crystal; case; functional; remark; result
InGaZnO4 in a low-density amorphous state at 4.75 g/cm³; "O atom (of those within 4 Å) whose 1s level changes most at an O vacancy holding one H (charge -1; with two electrons trapped on metals)"; HSE06 ΔSCF on r²SCAN geometries; "not checked against measurements; a learned potential made the glass; without the cell's charged background, about 0.2 eV higher per unit of positive charge; some sites may ionize in a larger cell; some sites aren't minima in HSE06; some sites include a lasting rearrangement of the glass; most sites are probably less stable than at charge +1"; "site-averaged O 1s CLS (24 sites, site BE minus mean O BE in the defect-free film) -0.70 eV; XPS binding-energy shift of O 1s from the oxygen average in the defect-free film (lowest value among 24 sites) -1.50 eV; maximum ΔEB(O 1s) over 24 sites, referenced to the mean for O in the defect-free film 0.22 eV; O 1s core-level shift (CLS) from the mean O 1s binding energy of the defect-free film, averaged over the 3 sites with 1 Ga and 2 Zn nearest neighbours -0.60 eV; O 1s core-level shift (CLS) from the mean O 1s binding energy of the defect-free film, averaged over the 3 sites with 2 In and 1 Zn nearest neighbours -1.38 eV; mean O 1s binding energy of the 6 sites bound to 1 In, 1 Ga and 1 Zn minus that of all O atoms in the defect-free film -0.67 eV"
non-crystalline SiO2 carrying 4.1 OH per nm² of surface; "O atom (in C3H9O3Si; bonded to C and Si; one of 2 alike) of the adsorbed product of the step O-H* + SiPh(OMe)3 → O-Si(OMe)3* + C6H6, coverage 0.69 × 10¹⁴ cm⁻²"; r²SCAN ΔSCF on r²SCAN+rVV10 geometries; "not checked against measurements; one small patch, and a learned potential made the glass; the surface is metastable, as it has a lower form; the product may have lower forms"; "core-level O 1s binding-energy shift (relative to O bonded to C and Si in gaseous SiPh(OMe)3) 0.36 eV; initial-state part of the O 1s shift (relative to O bonded to C and Si in gaseous SiPh(OMe)3) 0.77 eV; final-state (screening) part of the O 1s shift (relative to O bonded to C and Si in gaseous SiPh(OMe)3) -0.41 eV"